{"compound": "Ti2CuCo", "space_group": "Imm2", "system": "at the lattice parameters of CoCuAl2", "method": "PBEsol+SOC", "density of states within about 0.2 eV of the Fermi level [states/eV per atom]": 1.069}
{"compound": "NiAg3In2", "space_group": "P2/m", "method": "LDA", "density of states within about 0.2 eV of the Fermi level [states/eV per atom]": 0.347}